| formula | space group | system | theory | remark | magnetization M [Bohr magnetons per atom] |
|---|---|---|---|---|---|
| Pt₅Ni₄ | - | (001)-oriented film, t_film ≈ 8 Å, surface ∥ parent {210}_cubic, outermost Ni → Cu | r2SCAN meta-GGA | - | 0.35 |
| Ca₆AlFeO₂ | Fm3̄m | - | LDA (VWN) | doubtful | 0.22 |
| Heusler MnPd₂In | - | (110) facet, 4.5 Å thin film | DFT (PBEsol) | - | 1.12 |
| NbCrTe₅ | P2₁/m | - | HSE06 hybrid DFT | - | 0.42 |